| formula | symmetry | method | result | measured |
|---|---|---|---|---|
| monoclinic Ca₃In₂P₄ | C2/c, No. 15 | HSE06 hybrid DFT | computed E_g^dir 1.99 eV; computed band gap including spin-orbit coupling 1.91 eV | - |
| triclinic Cu₇Mo₃O₁₅(ClO₄)(OH) | P1, No. 1 | HSE06 hybrid DFT | computed E_g^dir 2.86 eV; ρ 4.18 g/cm³; formation energy with respect to competing phases 79 meV/atom | - |
| rhombohedral Mg₂NCl | R3̄m, No. 166 | HSE06 hybrid DFT | computed E_g^dir 3.65 eV | - |
| monoclinic CdGeO₃ | C2/c, No. 15 | HSE06 hybrid DFT | computed E_g^dir 3.48 eV; computed band gap including spin-orbit coupling 3.32 eV; ρ 5.86 g/cm³; formation energy with respect to competing phases 1 meV/atom | density 5.7 g/cm³ (diopside type, direct density measurement) |